- alpha-quartz SiO2 (P3_221, No. 154), silicon-site carbon paired with silicon-site tin, charge 0, C1 symmetry, local vibrational mode: the 4th highest of 5, in a phonon gap: r2SCAN meta-GGA (remark: the structure may be metastable in r2SCAN) proportion of the vibrational mode's kinetic energy carried by an O neighbour 1.39 Å away from the C of the defect (greatest share of 3 such neighbours) 0.28, squared amplitude of the normalised mass-weighted eigenvector on a nearby Si atom (highest value among 3 such atoms) 0.16, kinetic energy distribution (KED) fraction for the C atom in the defect 0.16, fractional contribution to the mode's kinetic energy from the 2nd largest contributor of 3 oxygen atoms 1.39 Å from the defect's carbon 0.14, normalized kinetic energy distribution (KED) weight in the mode for a neighboring O atom 1.41 Å away from the defect's C 0.10, fractional contribution of a nearby silicon atom to the kinetic energy of the mode (2nd highest of 3 such contributions) 0.05
- 4H-SiC (P63mc), interstitial B, 4H polytype, charge +3, C3v symmetry, local vibrational mode: the highest of 2, in a phonon gap: r2SCAN meta-GGA kinetic energy distribution (KED) fraction for the B atom in the defect 0.19, kinetic energy fraction of the mode localized on a C neighbor at 1.75 Å from the defect B 0.07, mode KE fraction on one Si at 2.31 Å from defect B (max. of 3 values) 0.07, kinetic energy fraction of the mode localized on the 2nd largest contributor of the 3 Si neighbors at 2.31 Å from the defect B 0.06, 3rd largest fractional contribution to the mode kinetic energy among the 3 Si neighbors 2.31 Å away from the B of the defect 0.06
- alpha-Ge, hydrogen in an interstitial position paired with oxygen in an interstitial position, at the measured lattice, charge +1, C2 symmetry, local vibrational mode: the 4th highest of 5: r2SCAN meta-GGA kinetic energy distribution (KED) fraction for the O atom in the defect 0.60, kinetic energy fraction of the mode localized on the larger contributor of the 2 Ge neighbors at 1.90 Å from the defect O 0.17, fraction of the mode's kinetic energy on a Ge atom 1.90 Å from the defect's O atom (smaller fraction of 2 such atoms) 0.17, kinetic energy distribution (KED) fraction for the H atom in the defect 0.04, vibration angle of the defect's O atom from a ⟨110⟩ direction 0 degrees
- zircon-type HfSiO4, oxygen-site nitrogen paired with hydrogen in an interstitial position, charge 0, C1 symmetry, local vibrational mode: the 2nd highest of 3, a bend or wag of H across its bond to N: r2SCAN meta-GGA (remark: may lie within the host's longitudinal optical band) kinetic energy distribution (KED) fraction for the H atom in the defect 0.77, kinetic energy distribution (KED) fraction for the N atom in the defect 0.14, kinetic energy fraction of the mode localized on a Si neighbor at 1.70 Å from the defect N 0.03, polar angle θ of the displacement relative to c (defect H) 64 degrees